## Si(100) 2×1 with both atoms of every dimer bearing one F, etch step (*Ge)2SiF2 + F(g) → (*Ge)SiF3 + *Ge• (F• breaking the Si-Ge back bond, from the Si side; once the site has reacted with 1 F2; Ge in place of two of the site's Si neighbours), 1.18 nm² cell
HSE06-D3(BJ)//r²SCAN+rVV10 with a ωB97M-V cluster correction results
remark: not checked against measurements; the path was followed in a higher electronic state
reaction energy (from the separated reactants to the product): -4.14 eV

## dissociation step *CH2CNC → *CH2C + *CN on the (100) facet of CoSi terminated by both Co and Si
r²SCAN+rVV10//rev-vdW-DF2 results
remark: not checked against measurements; the slab's lower magnetic state isn't used
reaction energy (each species adsorbed separately): 0.35 eV

## W(110) bearing 3.5 terrace Br per nm², etch step *WBr2 + *Br → WBr3(g) (the W is an adatom, and takes Br from the terrace), 1.13 nm² cell
r²SCAN+rVV10 results
remark: not checked against measurements
reaction energy (to the adsorbed products, before desorption): 0.93 eV

## amorphous Hf2Si2O5N2 network, reaction Si-N + NH3 → Si-NH2 + H-N of one molecule with one Si-N bond, at one 1.69 Å bond picked as typical, with the attacked Si bonded to 2 O and 2 N, and the leaving N to 3 Si at angles of 120° and 151° to the bond
r²SCAN+rVV10 results
remark: this method missed its lab check on reaction energies; a learned potential made the glass; other bonds change too; the search is unsure in glasses with a metal; the attacked bond doesn't fully break
reaction energy (from the free gas and the empty glass, negative if favourable): 1.38 eV

## Cu2O(100) with a bridging OH density of 5.6 nm⁻², as a model of the native oxide on Cu, reaction O-H* + MoCl5 → O-MoCl4* + HCl at a full inhibitor layer of (dimethylamino)trimethylsilane (bound by SiMe3(NMe2) + H* → SiC3H9* + C2H7N; 2.8 per nm²), 1.43 nm² cell
rev-vdW-DF2//r²SCAN+rVV10 results
remark: not checked against measurements
reaction energy (from the separated reactants to the separated products): 0.75 eV

## CHC(O)CHCCHC* → CCHCCHCO* + CH* on Ru(0001)
optB88-vdW//rev-vdW-DF2 results
remark: not checked against measurements
reaction energy (each species adsorbed separately): -0.77 eV

## loss of one H atom from adsorbed CH3C(CH3)OH to the Mo(110) surface, leaving CH3C(CH3)O* and H*
optB88-vdW//rev-vdW-DF2 results
remark: not checked against measurements
reaction energy (each species adsorbed separately): -1.36 eV

## a-Al2O3 slab with 7.2 surface OH per nm², reaction Mo(CO)6 → Mo(CO)5* + CO at a full inhibitor layer of (dimethylamino)dimethyl(octyl)silane (bound by SiMe2(nOct)(NMe2) + H* → SiC10H23* + C2H7N; 2.7 per nm²), less one molecule per cell,, 1.11 nm² cell
optB88-vdW//r²SCAN+rVV10 results
remark: not checked against measurements; one patch of a glass that a learned potential made; the slab has a lower form
reaction energy (from the separated reactants to the adsorbed products): 0.40 eV

## elementary step SiFI2* + * → SiI2* + F* on CoSi2(111) with Si termination
rev-vdW-DF2 results
remark: not checked against measurements
reaction energy (each species adsorbed separately): 0.18 eV

## the reaction Ti(CH3CH(CH2)CH3)(N(CH3)2)2Cl* → Ti(CH3C(CH2)CH3)(N(CH3)2)2Cl* + H* on Al-terminated γ-TiAl(110)
rev-vdW-DF2 results
remark: this method puts whole depositions too far uphill
reaction energy (each species adsorbed separately): 0.06 eV

## H-free a-SiO_xC_y with 9 at.% C (cell composition Si42C10O64), reaction Si-O + NH3 → Si-NH2 + H-O of one molecule with one Si-O bond, at one 1.61 Å bond picked as typical, with the attacked Si bonded to 4 O, and the leaving O to 2 Si at an angle of 129° to the bond
rev-vdW-DF2 on r²SCAN+rVV10 geometries results
remark: the same calculation in r2SCAN+rVV10 missed its lab check on reaction energies; the glass is a bond-switching model; the attacked bond doesn't fully break
reaction energy (from the free gas and the empty glass, negative if favourable): 0.91 eV

## Ir(111) with 3.9 Cl per nm² on its terrace, etch step *IrCl3 + *Cl → IrCl4(g) (the Ir is an adatom, and takes Cl from the terrace), 1.02 nm² cell
r²SCAN+rVV10 results
remark: not checked against measurements
reaction energy (to the adsorbed products, before desorption): 0.32 eV
reaction energy (to the adsorbed product in its lowest form found): -0.22 eV

## β-Si3N4(0001) slab with 6.0 NH2 and 6.0 NH surface sites per nm², reaction N-SiH2I* + H → N-SiH2* + HI (ligand's removal by a hydrogen atom; following N-H* + SiH2I2 → N-SiH2I* + HI; the grafted Si is bonded to one NH of the surface), 1.50 nm² cell
rev-vdW-DF2//r²SCAN+rVV10 results
remark: not checked against measurements
reaction energy (from the separated reactants to the separated products): 0.13 eV
reaction energy (from the separated reactants to the adsorbed products, before desorption): -0.14 eV
desorption energy of the gaseous product: 0.27 eV

## a-SiO2 slab with 4.1 surface OH per nm², reaction O-H* + HfCp(NMe2)3 → O-Hf(C5H5)(NMe2)2* + HNMe2 (HfCp(NMe2)3 = (cyclopentadienyl)tris(dimethylamido)hafnium) at a full inhibitor layer of trimethoxy(phenyl)silane (bound by SiPh(OMe)3 + H* → SiC8H11O2* + CH4O; 2.1 per nm²), 1.45 nm² cell
optB88-vdW//r²SCAN+rVV10 results
remark: not checked against measurements; one patch of a glass that a learned potential made; the slab has a lower form
reaction energy (from the separated reactants to the adsorbed products): -0.08 eV
reaction energy (from the separated reactants to the separated products): -0.29 eV

## reaction SiI* + H* → HI* + Si* on Si-terminated hexagonal MoSi2(10-11)
RPBE//rev-vdW-DF2 results
remark: not checked against measurements
reaction energy (each species adsorbed separately): 1.27 eV

## the reaction CH3CCHCCH* → CH3CCHC* + CH* on Ni/Si-terminated NiSi(111)
RPBE//rev-vdW-DF2 results
remark: not checked against measurements
reaction energy (each species adsorbed separately): 0.21 eV